DFT results

Formula; Case; Functional; Remark; Electron affinity (from the bulk band edge, mean of both faces) [eV]
slab model of the monoclinic HfO2 (001) surface (P21/c, free-standing, 6 cation layers); biaxially strained by +1.5%, no adsorbates; HSE06 on r2SCAN+rVV10 geometries; "not checked against measurements; the k-mesh can miss a band edge"; 2.75
slab model of the monoclinic ZrO2 (110) surface (P21/c, free-standing, 8 cation layers); 3 H2O adsorbed on each surface per 39 Å² cell; one-shot HSE06 on r2SCAN+rVV10 orbitals and geometries; "not checked against measurements; sensitive to the arrangement of H; the k-mesh can miss a band edge"; 1.65